{"compound": "Ba4Au2N", "space_group": "P2_1/m", "method": "r2SCAN meta-GGA", "atomic volume [A^3/atom]": 37.6}